Simulation summary

HfTiN (Cmmm) (-2% equibiaxial strain in (010)) was studied in DFT-PBE, where its lattice constant a equals 6.896 Å, its lattice constant b equals 7.629 Å, its lattice constant c equals 3.089 Å, its density equals 9.825 g/cm³, its mean distance to the nearest neighbour equals 2.118 Å and its shortest distance from N to its first shell of neighbours equals 2.067 Å.